{"formula": "SnGe2S5", "sg": "P41212", "xc": "r2SCAN+rVV10", "shear modulus of elasticity [GPa]": 17, "Young modulus [GPa]": 44}
{"formula": "LiTa3Ru4", "sg": "I4/mmm, tetragonal", "xc": "r2SCAN", "shear modulus of elasticity [GPa]": 120, "Young modulus [GPa]": 309}